Ru(0001) with 1 ML of H in fcc sites, Cl atom (bonded to P; one of 3 alike) of intact adsorbed PCl3, coverage = 0.99/nm2
functional: r2SCAN+rVV10
bond length Cl-P: 2.04 Å
height above the adsorbate-free surface's top heavy atom: 3.6 Å

fluorinated hexagonal La2O3(0001) with F in a reconstructed form, loaded with 0.8 HF molecules per nm², surface unit cell of 1.20 nm²
functional: r2SCAN+rVV10
remark: a rebuilt layer, which a real surface needn't reach
mean Bader charge (added H bonded to 1 O): 0.55 e
mean H-O bond length (added H bonded to 1 O): 0.962 Å

gas-phase ligand exchange between NbHCl4 and SiH4 to form NbH2Cl3 and SiH3Cl
functional: r2SCAN-D4//ωB97X-D3(BJ)
remark: not checked against measurements
activation enthalpy at 298 K (from separated reactants, singlet path): 84.5 kJ/mol

one Pd atom filling a single Co vacancy 0.2 Å beneath the Al/Co-terminated (110) facet of CoAl
functional: rev-vdW-DF2
height of Pd above the clean surface's top atoms: -0.04 Å
displacement of Pd from the lattice site: 0.16 Å
distance from Pd to the nearest Al: 2.53 Å
distance from Pd to the nearest Co: 2.87 Å
Bader charge of Pd: -1.81 e
largest displacement of a host atom: 0.10 Å

reaction Mo((CH3)3CN)2Cl2* + Si* → Mo((CH3)3CN)2Cl* + SiCl* on Mo(110) precovered with 11.4 Si per nm², 1.75 nm² surface supercell
functional: optB88-vdW//rev-vdW-DF2
remark: the same calculation in rev-vdW-DF2 missed its lab check on clean surfaces' barriers; the surface itself rearranges; an adsorbed state may be short-lived
activation barrier from the separately adsorbed reactants: 0.48 eV

h-boron nitride, Be_B–C_B, at the measured lattice, charge -1, spin 1/2, about Cs symmetry, nucleus: N with 1 C at 1.40 Å and 2 B at 1.44 to 1.46 Å, 1.4 Å from the atom with the most spin
functional: r2SCAN on HSE06 geometries
quadrupole coupling eQVzz/h of ¹⁴N: 1.98 MHz
net spin on the atom (in its Voronoi cell): 0.012 electrons

2H-phase MoSe2 (P63/mmc) with 6.25% substitution of F for Se (dopant density 2.0×10²¹ cm⁻³), bulk layered host, neutral dopants in periodic supercell geometry, lattice held at undoped r2SCAN+rVV10 values, site sym. m, w/o SOC
functional: r2SCAN on r2SCAN+rVV10 geometries
remark: not checked against measurements; another form is close in energy, and other methods may prefer it
magnetic moment per dopant: 1 μB
magnetic moment on F: 0.04 μB
magnetic moment on F's neighbors: 0.98 μB

gas-phase oxidative addition TaHCp2 + Si2H6 → TaH(SiH3)2Cp2
functional: transition-state theory with Eckart tunneling on ωB97M-V//ωB97X-D3(BJ)
remark: this method missed its lab check on rates; spin-contaminated; needs a change of spin, so may be far slower; may be far slower at low pressure; strong spin-orbit coupling is left out
log10 of the rate constant in cm³ molecule⁻¹ s⁻¹ (100 °C, singlet path, high-pressure limit): -19.8
log10 of the rate constant in cm³ molecule⁻¹ s⁻¹ (200 °C, singlet path, high-pressure limit): -18.8
log10 of the rate constant in cm³ molecule⁻¹ s⁻¹ (300 °C, singlet path, high-pressure limit): -18.1
log10 of the rate constant in cm³ molecule⁻¹ s⁻¹ (400 °C, singlet path, high-pressure limit): -17.6

AlCl3* → AlCl2* + Cl* step on Al3Ta(110) with Al termination and 8.6 Cl per nm² preadsorbed, 1.4 nm² surface supercell
functional: harmonic transition-state theory on rev-vdW-DF2
remark: this method missed its lab check on clean surfaces' barriers; the layer has a lower arrangement that the search missed; the barrier may be far too high, as the path may not begin at the reactant's lowest pose; the surface itself rearranges; may include a further rebuilding of the surface; no saddle, and the path may rise further; may be too fast, as any rise to the separated fragments isn't counted
log10 of the reaction probability per collision from the gas (300 °C, if the layer doesn't block it): -15.6

gaseous Rh(Me-amd)(SiH3)2(CO)2, Me-amd: N,N'-dimethylacetamidinate
functional: ωB97X-D3(BJ)
dipole moment: 4.46 D

amorphous Ga-Zn oxide (Ga:Zn = 1:2), O atom (bonded to 3 Zn; 3.74 Å from the defect) at interstitial H (charge -1; as a hydroxyl; nearest metals Ga at 2.4 Å, Zn at 2.4 Å, Zn at 2.5 Å, Zn at 2.6 Å and Zn at 2.7 Å)
functional: r²SCAN
remark: not checked against measurements; a learned potential made the glass; metals trap two of the electrons, and in HSE06 such forms are almost never as stable as charge +1; without the cell's charged background, about 0.2 eV higher per unit of positive charge; with the core hole its sign may differ
initial-state O 1s binding-energy shift (relative to its element's mean in the defect-free film): -0.50 eV
initial-state O 1s binding-energy shift (relative to the same atom without the defect): 0.18 eV

zircon (ZrSiO4), He_i, lowest-energy structure on the migration pathway
functional: GGA-PBEsol
remark: not checked against measurements
lowest principal value of the elastic dipole (positive if it expands the crystal) (charge 0): 0.3 eV
middle principal value of the elastic dipole (positive if it expands the crystal) (charge 0): 1.9 eV
highest principal value of the elastic dipole (positive if it expands the crystal) (charge 0): 5.9 eV